Calculated properties

* bilayer of GaSe-type GaInS2 (S-In-Ga-S from the bottom) on GaSe-type GaInS2 (S-Ga-In-S from the bottom) sliding from AbbA BccB to AbbA CaaC stacking, stacking sequence read from the bottom up, capital letters denote anions: rev-vdW-DF2 (remark: not checked against measurements) lattice constant (fixed at the monolayer value) 3.734 angstrom, change in the electrostatic potential jump, upper minus lower vacuum 7.6 mV, half the magnitude of the change in 2D out-of-plane polarization on switching 0.034 pC/m, max. interlayer shear stress 292 MPa, monolayer 2D elastic constant C11 68.9 N/m, monolayer 2D elastic constant C12 17.7 N/m
* parallel bilayer of MgBr₂ along the sliding pathway from AbC/AbC to AbC/BcA stacking, stacking sequence read from the bottom up, capital letters denote anions: optB86b-vdW (remark: not checked against measurements) lattice constant (fixed at the monolayer value) 3.826 angstrom
* CuInP₂S₆-type CuInP₂Se₆ monolayer, with -1% strain applied biaxially, initialized polar and then relaxed, upward dipole: DFT-LDA (remark: not checked against measurements) lattice constant a 6.240 angstrom, thickness d (outermost atomic plane to outermost atomic plane) 3.47 angstrom, 2D sheet polarization normal to the plane (positive toward the top) 2.82 pC/m, change in electrostatic potential from the vacuum below to the vacuum above 0.318 V, mean in-plane 2D stress, tensile-positive convention -1.04 N/m
* an α-In2Se3-type monolayer of In2S2Se (S-In-Se-In-S from the bottom), relaxed from a polar start, fourfold metal below and sixfold above: DFT-LDA (remark: not checked against measurements; another form is lower than the polar one) lattice constant a 3.867 angstrom, thickness d (outermost atomic plane to outermost atomic plane) 6.50 angstrom, height of the middle anion above the metals' mean 0.399 angstrom, 2D sheet polarization normal to the plane (positive toward the top) -11.99 pC/m, change in electrostatic potential from the vacuum below to the vacuum above -1.354 V
* antiparallel bilayer of GaSe-type AlSe on GaSe sliding from AbbA BaaB to AbbA CbbC stacking, stacking sequence read from the bottom up, capital letters denote anions, lattice-matched by strain: optB86b-vdW (remark: not checked against measurements) lattice constant a 3.761 angstrom, change in the electrostatic potential jump, upper minus lower vacuum 21.9 mV, half the magnitude of the change in 2D out-of-plane polarization on switching 0.097 pC/m
* 0°-aligned GaS bilayer with one layer shifting laterally from AbbA BccB to AbbA CaaC registry, P⊥ = 1 GPa, sites bottom → top, anions uppercase: rev-vdW-DF2 (remark: not checked against measurements) lattice constant (fixed at the monolayer value) 3.600 angstrom, change in the electrostatic potential jump, upper minus lower vacuum 46.3 mV, half the magnitude of the change in 2D out-of-plane polarization on switching 0.205 pC/m, max. interlayer shear stress 456 MPa, monolayer 2D elastic constant C11 85.2 N/m, monolayer 2D elastic constant C12 19.5 N/m
* Ga₂SeTe₂ monolayer, α-In₂Se₃ structure, tellurium-gallium-selenium-gallium-tellurium from the bottom, initialized polar with the tetrahedrally coordinated metal underneath the octahedrally coordinated one, then relaxed: r2SCAN+rVV10 (remark: the polar form has no barrier to reversal; another form is lower than the polar one) lattice constant a 4.029 angstrom
* bilayer of GaSe-type GaInS2 (S-In-Ga-S from the bottom) on ZrS2 sliding from AbC AccA to AbC BaaB stacking, stacking sequence read from the bottom up, capital letters denote anions, lattice-matched by strain: r2SCAN+rVV10 (remark: not checked against measurements) lattice constant a 3.693 angstrom, equi-biaxial in-plane strain ε∥ in ZrS₂ 0.45 %, biaxial strain of the GaSe-type GaInS2 (S-In-Ga-S from the bottom) layer -0.44 %, magnitude of the electrostatic potential step across a lone GaSe-type GaInS2 layer on this lattice 0.424 V, change in the electrostatic potential jump, upper minus lower vacuum -23.0 mV, half the magnitude of the change in 2D out-of-plane polarization on switching 0.102 pC/m
* bilayer of PtSSe (S-Pt-Se from the bottom) on GaS sliding from AbbA BcA to AbbA CaB stacking, stacking sequence read from the bottom up, capital letters denote anions, lattice-matched by strain: DFT-LDA (remark: not checked against measurements) lattice constant a 3.562 angstrom, change in the electrostatic potential jump, upper minus lower vacuum 177.8 mV, half the magnitude of the change in 2D out-of-plane polarization on switching 0.787 pC/m, interlayer sliding barrier from the AbbA BcA stacking 25.25 meV per unit cell, sliding barrier per area (out of AbbA BcA stacking) 2.298 meV/Å², sliding barrier relative to AbbA CaB stacking 18.19 meV per unit cell
* a bilayer of H-WSeTe (Se-W-Te from the bottom) sliding from AbA BcB to AbA CaC stacking, sites lettered from the bottom, anions in capitals: r2SCAN+rVV10 lattice constant (fixed at the monolayer value) 3.419 angstrom
* bilayer of GaSe-type GaInSe2 (Se-In-Ga-Se from the bottom) on GaSe-type GaInSe2 (Se-Ga-In-Se from the bottom) sliding from AbbA BccB to AbbA CaaC stacking, stacking sequence read from the bottom up, capital letters denote anions: r2SCAN+rVV10 (remark: not checked against measurements) lattice constant (fixed at the monolayer value) 3.873 angstrom, magnitude of the electrostatic potential step across a lone GaSe-type GaInSe2 layer on this lattice 0.255 V, change in the electrostatic potential jump, upper minus lower vacuum 10.9 mV, half the magnitude of the change in 2D out-of-plane polarization on switching 0.048 pC/m, interlayer cohesive energy 14.92 meV/Å^2, sliding activation barrier Ea 14.70 meV per unit cell
* 6-layer stack of MoS₂ in AbA BcB CaC AbA CaC AbA stacking, stacking sequence read from the bottom up, capital letters denote anions: r2SCAN+rVV10 lattice constant (fixed at the monolayer value) 3.171 angstrom, electrostatic potential difference (vacuum above minus vacuum below) -167.1 mV, 2D sheet polarization normal to the plane (positive toward the top) -1.48 pC/m
* SnSSe/SnSe₂ heterobilayer (SnSSe on top, ordered S-Sn-Se from the bottom) under interlayer sliding from AbC AcB to AbC BaC stacking, stacking sequence read from the bottom up, capital letters denote anions, lattice-matched by strain: rev-vdW-DF2 (remark: not checked against measurements) lattice constant a 3.797 angstrom, change in the electrostatic potential jump, upper minus lower vacuum -85.3 mV, half the magnitude of the change in 2D out-of-plane polarization on switching 0.378 pC/m
* AbbA BccB → AbbA CaaC sliding transition in GaSe-type In₂SeTe bilayers with Te faces at the interface (Se-In-In-Te below, Te-In-In-Se above), stacking sequence read from the bottom up, capital letters denote anions: rev-vdW-DF2 (remark: not checked against measurements) lattice constant (fixed at the monolayer value) 4.183 angstrom, change in the electrostatic potential jump, upper minus lower vacuum 75.5 mV, half the magnitude of the change in 2D out-of-plane polarization on switching 0.334 pC/m, monolayer 2D elastic constant C11 46.5 N/m, monolayer 2D elastic constant C12 11.9 N/m
* a 4-layer stack of GaSe in AbbA BccB CaaC AccA stacking, sites lettered from the bottom, anions in capitals: DFT-LDA (remark: not checked against measurements) lattice constant (fixed at the monolayer value) 3.706 angstrom, electrostatic potential difference (vacuum above minus vacuum below) -60.9 mV, 2D sheet polarization normal to the plane (positive toward the top) -0.539 pC/m
* ZrSSe (S-Zr-Se from the bottom) on SnS₂ bilayer sliding from AbC AbC to AbC BcA stacking, stacking sequence read from the bottom up, capital letters denote anions, lattice-matched by strain: DFT-LDA (remark: not checked against measurements) lattice constant a 3.638 angstrom, change in the electrostatic potential jump, upper minus lower vacuum 25.3 mV, half the magnitude of the change in 2D out-of-plane polarization on switching 0.112 pC/m, Eb for sliding from AbC AbC stacking 32.33 meV per unit cell, ΔEb/A for sliding out of AbC AbC stacking 2.822 meV/Å^2, Eb for sliding from AbC BcA stacking 3.48 meV per unit cell